{"compound": "CsFeS2O8", "space_group": "No. 147", "method": "r2SCAN-L", "remark": "not the ground state", "highest spin moment of any atom [Bohr magnetons]": 4.054}
{"compound": "CsSr2Nb3O10", "space_group": "No. 123", "system": "neutral strontium vacancy (V_Sr), 32-atom simulation cell", "method": "DFT-r2SCAN", "highest spin moment of any atom [Bohr magnetons]": 0.332}
{"compound": "copper(I) tetracyanoborate", "space_group": "No. 215", "system": "indium-for-copper substitution (In_Cu), 1 out of 4", "method": "DFT-HSE06", "remark": "doubtful: the result may have an error that comes from the set-up or the analysis", "highest spin moment of any atom [Bohr magnetons]": 0.131}
{"compound": "strontium hafnate", "space_group": "No. 167", "system": "neutral strontium vacancy (V_Sr), 30-atom simulation cell", "method": "DFT-r2SCAN", "remark": "doubtful: the cell's symmetry or starting geometry may have kept it from a lower structure", "highest spin moment of any atom [Bohr magnetons]": 0.356}
{"compound": "NaLiH2S2", "space_group": "No. 5", "system": "arsenic-for-sulfur substitution (As_S), 1 out of 8", "method": "DD-RSH-CAM", "remark": "doubtful: the result may have an error that comes from the set-up or the analysis", "highest spin moment of any atom [Bohr magnetons]": 0.100}
{"compound": "Cs2RuF2Br4", "space_group": "No. 139", "method": "r2SCAN0", "highest spin moment of any atom [Bohr magnetons]": 1.757}
{"compound": "Ni2PtF8 (0 0 1) surface", "space_group": "No. 12", "system": "film thickness 4.2 Å", "method": "DFT-PBEsol", "remark": "not the ground state", "highest spin moment of any atom [Bohr magnetons]": 1.586}
{"compound": "MgV4S8 (0 0 1) surface", "space_group": "No. 216", "system": "film thickness 4.9 Å", "method": "PBEsol+SOC", "highest spin moment of any atom [Bohr magnetons]": 1.411, "magnitude of the largest atomic orbital magnetic moment [Bohr magnetons]": 0.013}
{"compound": "scheelite-type lutetium orthovanadate", "space_group": "No. 88", "system": "carbon-for-oxygen substitution (C_O), 1 out of 16", "method": "EV93", "remark": "doubtful: differences from other cells or methods may come from unequal k-meshes, smearings or other settings", "highest spin moment of any atom [Bohr magnetons]": 0.666}
{"compound": "Mn6FeGaN2", "space_group": "No. 225", "method": "DFT-HSE06", "highest spin moment of any atom [Bohr magnetons]": 3.491}
{"compound": "FrCrSe2", "space_group": "No. 160", "method": "optPBE-vdW", "highest spin moment of any atom [Bohr magnetons]": 3.065}
{"compound": "AgBC4N4", "space_group": "P-43m", "system": "Lu substituting for Ag, 1 in 4", "method": "vdW-DF2", "remark": "doubtful: differences from other cells or methods may come from unequal k-meshes, smearings or other settings", "highest spin moment of any atom [Bohr magnetons]": 0.420}
{"compound": "V2SiO5", "space_group": "No. 141", "method": "MS0", "highest spin moment of any atom [Bohr magnetons]": 1.880}
{"compound": "trirutile Ta2VO6 (1 0 0) surface", "system": "film thickness 7.1 Å", "method": "DFT-HSE06", "remark": "not the ground state", "highest spin moment of any atom [Bohr magnetons]": 2.594}
{"compound": "CdCoOS", "space_group": "No. 129", "method": "HISS", "highest spin moment of any atom [Bohr magnetons]": 2.522}
{"compound": "Cd2HfSnO6", "space_group": "R3", "system": "Bi substituting for Sn, 1 in 4", "method": "r2SCAN+rVV10", "highest spin moment of any atom [Bohr magnetons]": 0.148}
{"compound": "Si2CN4", "space_group": "Aea2", "system": "Mn substituting for Si, 25% Mn", "method": "DFT-PBEsol", "remark": "doubtful: two programs disagree under PBEsol", "highest spin moment of any atom [Bohr magnetons]": 2.239}
{"compound": "hexagonal HoH3O3", "method": "mTASK", "highest spin moment of any atom [Bohr magnetons]": 3.895}
{"compound": "zircon-type gadolinium vanadate", "system": "silver-for-vanadium substitution (Ag_V), 1 out of 6", "method": "DFT-PBEsol", "highest spin moment of any atom [Bohr magnetons]": 6.878}
{"compound": "Li3IrO4", "space_group": "No. 2", "method": "AM05", "highest spin moment of any atom [Bohr magnetons]": 0.972}
{"compound": "MnFe2Al", "space_group": "I4/mmm", "method": "DFT-PBEsol", "highest spin moment of any atom [Bohr magnetons]": 2.138}
{"compound": "MgNd2Ni2 (1 0 0) surface", "space_group": "No. 127", "system": "film thickness 3.7 Å", "method": "DFT-r2SCAN", "remark": "doubtful: the result may have an error that comes from the set-up or the analysis", "highest spin moment of any atom [Bohr magnetons]": 3.399}
{"compound": "Li3VOF5", "space_group": "No. 1", "method": "DFT-r2SCAN", "highest spin moment of any atom [Bohr magnetons]": 0.803}
{"compound": "BaSr2Fe2Si4O14", "space_group": "C2", "method": "DFT-PBEsol", "highest spin moment of any atom [Bohr magnetons]": 3.877}